Computed values

crystal	symmetry	case	experimental value	method	result
B3 MgTe	-	-	MgTe (phase not stated): formation enthalpy -209.3 kJ/mol, or -1.085 eV/atom (298.15 K)	DFT-HSE06	heat of formation -1.04 eV atom⁻¹
Pt4Y	Imma, no. 74	element: Pt	-	r2SCAN, initial state alone	mean initial-state Pt 4f7/2 core-level binding energy 70.75 eV; maximum Pt 4f7/2 BE difference between sites (initial-state estimate) 0.15 eV